First-principles data

When monoclinic C2H4N8O2Zn in C2/c, no. 15 is calculated with HSE06, the calculated Eg (direct) is 5.68 eV and the calculated fundamental gap including spin–orbit effects is 5.64 eV.
We ran r²SCAN on monoclinic MgSrTl2F6 in C2/m, no. 12 and found that its mean atomic volume is 17 Å^3/atom.
We ran r²SCAN on monoclinic FeSi in C2/m, no. 12 and found that its elastic modulus c11 is 433 GPa, its elastic modulus c12 is 114 GPa, its elastic modulus c13 is 121 GPa, its elastic modulus c22 is 211 GPa, its elastic modulus c23 is 145 GPa and its elastic modulus c33 is 309 GPa.
When orthorhombic U2Tl2O7 in Imma, no. 74 is calculated with r²SCAN, the average Bader volume per Tl atom is 28.8 Å³, the average Bader volume per U atom is 14.5 Å³ and the average Bader volume per O atom is 15.3 Å³.
We ran r²SCAN on orthorhombic GaNi8As2 in Immm, no. 71 and found that its real relative permittivity (n² − k²) at 633 nm is -7.2 and its imaginary part of the dielectric constant at a wavelength of 633 nm is 17.
When tetragonal CrNiSbO6 in P4_2nm, no. 102 is calculated with HSE06, the calculated Eg (direct) is 1.05 eV and the calculated fundamental gap including spin–orbit effects is 0.95 eV.
When tetragonal IrFe in I4_1/amd, no. 141 is calculated with r²SCAN, the maximum spin moment within an atomic sphere is 3.05 μB.
We ran HSE06 on Na2SiS3 in P21/c and found that its calculated Eg (direct) is 4.59 eV and its calculated fundamental gap including spin–orbit effects is 4.59 eV.
We ran r²SCAN+U on triclinic Ba2Cu7As6O24 in P-1, no. 2 and found that its average net Bader charge per Ba atom is 1.69 e, its average net Bader charge per Cu atom is 1.28 e, its average net Bader charge per As atom is 2.82 e and its average net Bader charge per O atom is -1.22 e.
When PbPtCrO6 in P-31c is calculated with r²SCAN, the net magnetization is 0.0 μ_B/atom.
When monoclinic Zn2PtLa2 in C2/m, no. 12 is calculated with r²SCAN, the La 5d projected DOS at the Fermi level (states/eV per La atom) is 1.26, the La 4f projected DOS at the Fermi level (states/eV per La atom) is 0.14, the Pt 5d projected DOS at the Fermi level (states/eV per Pt atom) is 0.16 and the Zn 3d projected DOS at the Fermi level (states/eV per Zn atom) is 0.010.
When tetragonal ordered LaAg2In0.5Al1.5 in P-4m2, no. 115 is calculated with r²SCAN, the wavelength of the dip in R(λ) is 410 nm and the reflectance at the local minimum of the reflection spectrum is 37 %.
When La3Ir7Cu2 in R-3m is calculated with r²SCAN, the perceptual lightness L* is 83, the a* is 1, the b* value is 5 and the C* is 5.
We ran r²SCAN on Tb2Co3Si5 in Ibam and found that its TC without 4f moments is 116 K, its magnetic ordering temperature in the mean-field approximation with 4f moments omitted is 221 K, its Curie–Weiss temperature excluding 4f moments is 221 K and its magnon bandwidth is 324 meV.
When monoclinic RuCu5Br12 in C2/m, no. 12 is calculated with r²SCAN+U+rVV10, the average net Bader charge per Cu atom is 0.76 e, the average net Bader charge per Ru atom is 0.92 e and the average net Bader charge per Br atom is -0.39 e.
When monoclinic Ga6V5Ta5 in Pm, no. 6 is calculated with r²SCAN, the number of 5d electrons per tantalum atom in filled states is 4.0, the occupied Ta 5d band center relative to the Fermi level is -2.10 eV, the number of 3d electrons per vanadium atom in filled states is 3.9, the occupied V 3d band center relative to the Fermi level is -1.52 eV, the number of 4s electrons per gallium atom in filled states is 1.1 and the occupied Ga 4s band center relative to the Fermi level is -7.12 eV.
When C10H10O4S2 in P-1 is calculated with r²SCAN+rVV10, the shortest H–O distance is 1.01 Å, the shortest C–H distance is 1.08 Å, the shortest C–O distance is 1.23 Å, the C–C nearest-neighbor distance is 1.39 Å and the shortest C–S distance is 1.76 Å.
When tetragonal CuPd2Mo in P4/mmm, no. 123 is calculated with r²SCAN, the EFG Vzz (Mo) is 0.15 ×10²¹ V/m², the EFG asymmetry parameter η at the Mo site is 0.00, the magnitude of the Mo quadrupole coupling constant is 0.079 MHz, the frequency of the uppermost Mo NQR line is 0.024 MHz, the EFG Vzz (Pd) is 0.72 ×10²¹ V/m² and the EFG asymmetry parameter η at the Pd site is 0.00.
We ran r²SCAN on cubic GaRhNiFe in F-43m, no. 216 and found that its mean atomic volume is 13 Å^3/atom.
We ran r²SCAN+rVV10 on monoclinic TcICl3 in Cc, no. 9 and found that its EFG Vzz (Tc) is 2.13 ×10²¹ V/m², its EFG asymmetry parameter η at the Tc site is 0.63, its magnitude of the Tc quadrupole coupling constant is 6.63 MHz, its frequency of the uppermost Tc NQR line is 1.07 MHz, its EFG Vzz (I) is 50.7 ×10²¹ V/m² and its EFG asymmetry parameter η at the I site is 0.33.
When monoclinic RhCo2Cl8 in C2/m, no. 12 is calculated with HSE06, the largest sphere-integrated Co moment magnitude is 2.66 μB and the largest sphere-integrated Rh moment magnitude is 0.53 μB.
We ran r²SCAN+rVV10 on cubic BiInAg in F-43m, no. 216 and found that its reflectivity (450 nm) is 68 %, its reflectivity (550 nm) is 70 %, its reflectivity (633 nm) is 78 % and its reflectivity (650 nm) is 79 %.
When monoclinic Mn5CaBr12 in C2/m, no. 12 is calculated with HSE06, the calculated bandgap is 4.2 eV.
We ran r²SCAN on monoclinic TlRb3O3 in P2_1/c, no. 14 and found that its hydrostatic pressure coefficient of the energy gap is 55.8 meV/GPa, its calculated V(dE_g/dV) is -1.85 eV, its calculated change in the smallest direct energy gap per unit volumetric strain is -1.93 eV and its K is 33.2 GPa.
We ran r²SCAN on Pt2Ge in P4/nmm and found that its formation energy from the elements is -0.3 eV/atom.
When La2RhPt in Amm2 is calculated with r²SCAN, the elastic modulus c11 is 109 GPa, the elastic modulus c12 is 79.6 GPa, the elastic modulus c13 is 83.6 GPa, the elastic modulus c22 is 122 GPa, the elastic modulus c23 is 58.9 GPa and the elastic modulus c33 is 106 GPa.
When trigonal LiGeSbTe3 in P3m1, no. 156 is calculated with r²SCAN+rVV10, the calculated min. direct gap (incl. SOC) is 0.54 eV.
We ran r²SCAN on tetragonal Ga2Cu4TiSc in P4/mmm, no. 123 and found that its interband ε2 at 0.5 eV is 31, its interband ε2 at 0.75 eV is 21, its interband ε2 at 1 eV is 15, its interband ε2 at 1.25 eV is 20, its interband ε2 at 1.5 eV is 22 and its interband ε2 at 2 eV is 13.
When tetragonal BiCs3Br6 in P4_2/m, no. 84 is calculated with r²SCAN+rVV10, the EFG Vzz (Bi) is -5.09 ×10²¹ V/m², the EFG asymmetry parameter η at the Bi site is 0.14, the magnitude of the Bi quadrupole coupling constant is 52.0 MHz and the frequency of the uppermost Bi NQR line is 8.65 MHz.
When orthorhombic ordered YTe0.75Se0.25 in Cmmm, no. 65 is calculated with HSE06, the calculated fundamental gap including spin–orbit effects is 0.00 eV.
We ran r²SCAN on LaTaRu2 in P4/mmm and found that its formation energy from the elements is -0.3 eV/atom.
When tetragonal Ni9Ti2Si in P4/mmm, no. 123 is calculated with r²SCAN, the reflectivity (450 nm) is 63 %, the reflectivity (550 nm) is 61 %, the reflectivity (633 nm) is 65 % and the reflectivity (650 nm) is 67 %.